crystal & space group & theory & net spin moment [μ_B/atom] \\
\hline
Ca$_2$Al$_2$O$_5$ (dicalcium aluminate) & Pmc2$_1$ & r²SCAN & 0.0 \\
BaClF & Pnma & r2SCAN0 & 0.0 \\
NiOsO3(OH) & Pc & r2SCAN+U & 0.0 \\
KAgS & P63/mmc & optB86b-vdW & 0.0 \\
GdPdP & Pnma & r²SCAN & 2.3 \\
Zn$_4$TeS$_3$ & I$\bar{4}$2m & HSEsol & 0.0 \\
Cd3GaSbTe3 & R3m & r2SCAN+D3 & 0.0 \\
BaMg$_2$F$_6$ & Fm$\bar{3}$m & HSE06 & 0.0 \\